crystal; space group; case; theory; remark; result; measured
Co2NdSi2; I4/mmm; -; DFT (r2SCAN); -; bulk modulus B_0 141 GPa; -
InPtSc; P-62m; -; DFT (r2SCAN); -; V/N 19.4 A^3/atom; -
TiLa4O4Se4; C2/m; -; hybrid DFT (HSE06); -; formation energy per atom -2.88 eV atom⁻¹; -
InZnHgLiSe2S2; P1; -; r²SCAN+rVV10; -; "ρ_calc 5.30 g/cm³; signed distance to the hull of all other phases (positive above) 34 meV per atom; cohesion energy 3.09 eV atom⁻¹"; -
Cr2Bi4Ca3O19; R-3; -; r²SCAN+rVV10; -; "rigidity modulus 25 GPa; modulus of elasticity 65 GPa"; -
AcLi6Sb3; R-3m; -; DFT (r2SCAN); -; magnetic moment 0.00 μB/atom; -
Al6Mg2B2C5; R-3c; (10-11) surface; DFT (r2SCAN); may be polar; E_surf 1.62 J m-2; -
GaCo3Ti2; P-3m1; -; DFT (r2SCAN); -; "rigidity modulus 104 GPa; modulus of elasticity 262 GPa"; -
La2Pb2O7; Fd-3m; -; G₀W₀@r²SCAN; -; calculated E_g^G₀W₀ 2.36 eV; -
PtLaAs; P6_3/mmc; -; DFT (r2SCAN); -; formation energy per atom -1.47 eV atom⁻¹; -
GaNdGe2O7; P2_1/c; -; DFT (r2SCAN); -; "ρ_calc 5.71 g/cm³; signed distance to the hull of all other phases (positive above) -11 meV per atom"; -
AgGa3Te5; P213; -; hybrid DFT (HSE06); -; calculated minimum direct energy gap 1.10 eV; -
MgBaO2; R-3m; -; DFT (r2SCAN); -; "rigidity modulus 29 GPa; modulus of elasticity 79 GPa"; -
Ga5CuTi2; P4/mmm; (112) surface; DFT (r2SCAN); on (112), with the saddle 0.09 eV below the gas; dissociative adsorption barrier of gas-phase H2 (r2SCAN) 0 eV; -
Ta2Sc4C5; C2/m; -; DFT (r2SCAN); -; formation energy per atom -0.79 eV atom⁻¹; -
Ti3CaO5; P2_1/m; -; r²SCAN+U; -; "ρ_calc 4.39 g/cm³; signed distance to the hull of all other phases (positive above) 47 meV per atom"; -
WRh2; Immm; -; DFT (r2SCAN); -; V/N 14.3 A^3/atom; -
WMo2GaSi5; P1; -; DFT (r2SCAN); -; "ρ_calc 7.95 g/cm³; signed distance to the hull of all other phases (positive above) 33 meV per atom; cohesion energy 5.39 eV atom⁻¹; density of states at the Fermi level 0.27 per eV per atom"; -
SnY3N; P6_3/mmc; -; DFT (r2SCAN); -; bulk modulus B_0 73 GPa; -
Ge5Si67As6; Cm; -; hybrid DFT (HSE06); -; V/N 20.6 A^3/atom; -
W10Na3Si16; I4/mmm; (001) surface; r²SCAN+rVV10; -; electron work function 2.61 eV; -
NaHf4B6Bi2; P-3m1; -; DFT (r2SCAN); -; formation energy per atom -0.73 eV atom⁻¹; -
GaW4B4; Immm; -; DFT-PBEsol; -; bulk modulus B_0 303 GPa; -
Bi2O2Se; I4/mmm; -; r²SCAN+rVV10; -; "rigidity modulus 33 GPa; modulus of elasticity 89 GPa"; Young's modulus = 59.9 GPa